First-principles data

PBEsol ΔSCF on HSE06 geometries gives a Ge atom (bonded to 3 Si at 2.39 to 2.59 Å and 1 Ge at 2.51 Å; 2.1 Å from the defect's centre; 2.1 Å into the Si0.5Ge0.5 from the interface) at a Ge vacancy (charge -2; 0.7 Å into the Si0.5Ge0.5 from the interface) in a stack of pseudomorphic Si$_{0.5}$Ge$_{0.5}$ layer on the Si(001) substrate (remark: atoms' shifts narrowly missed their lab check; one small model of the interface) a shift in the germanium 2p core-electron binding energy from its mean inside the pristine Si$_{0.5}$Ge$_{0.5}$ of -0.69 eV, an initial-state part of ΔE$_{B}$(Ge 2p) w.r.t. the mean E$_{B}$ of interior sites in Si$_{0.5}$Ge$_{0.5}$ with the defect absent of -0.60 eV and a screening contribution to the Ge 2p core-level shift, referenced to the average inside the Si$_{0.5}$Ge$_{0.5}$ without the defect of -0.09 eV.